DFT results

Task: estimate the RPBE at r²SCAN's lattice result for a carbon–germanium defect pair (CSi–GeSi) in α-quartz SiO2 (C1-symmetric defect with net charge +1).
Answer: mean C–O distance (defect C to 3 O neighbours) 1.295 Å

Task: estimate the RPBE at r²SCAN's lattice result for a carbon–zinc defect pair (CAl–ZnAl) in alpha-Al2O3 (C1-symmetric defect with net charge +2).
Answer: mean C–O distance (defect C to 3 O neighbours) 1.304 Å